With GGA-PBEsol, we obtain for ordered Sc0.25Ga0.25Al0.5N (space group P4mm, no. 99) a calculated minimum direct band gap of 0.646 eV.

With HSE, we obtain for lithium indium oxide (space group R3m, no. 160) a calculated minimum direct band gap of 3.703 eV.

Calculations on CN2OS2 (space group P2_12_12_1, no. 19) (at 1 GPa) with r2SCAN+D3(BJ) yield a calculated minimum direct band gap of 2.650 eV.

With M08-HX, we obtain for CsKPdO2 (space group C2/m, no. 12) a calculated minimum direct band gap of 6.141 eV.

With HSE, we obtain for ordered Ge0.5Si0.5O2 (space group P2/c, no. 13) a calculated minimum direct band gap of 5.440 eV.

Calculations on silver plumbite (space group C2/c, no. 15) (+2.4% biaxial strain in the (010) plane, other dimensions held) with HSE yield a calculated minimum direct band gap of 2.750 eV.

With MGGAC, we obtain for antimony trisulfide (space group R-3m, no. 166) a calculated minimum direct band gap of 0.838 eV. Experiment gives Sb2S3 (Pnma) a smallest direct gap of 1.72 eV (single crystal, optical absorption).

Calculations on Mg2Zn4Se4STe (space group P1, no. 1) with DD-r2SCANH yield a calculated minimum direct band gap of 3.367 eV.

With LDA (VWN), we obtain for titanium disulfide (space group P6_3mc, no. 186) (+2.4% biaxial strain in the (0001) plane, other dimensions held) a calculated minimum direct band gap of 0.373 eV.

Calculations on KIrS2 (space group P-3m1) with HSE yield a calculated minimum direct band gap of 2.543 eV and a harmonic average of the effective mass of holes over crystal directions of 0.943 m0.

Calculations on barium hexafluoroplumbate (space group R-3, no. 148) (+4.5% shear strain between [1-100] and [0001]) with HSE12s yield a calculated minimum direct band gap of 5.986 eV.

Calculations on cubic perovskite barium zirconate with QSGW yield a calculated minimum direct band gap of 5.982 eV. When it is measured, the smallest direct gap is 5.3 eV (cubic perovskite, Gamma-Gamma).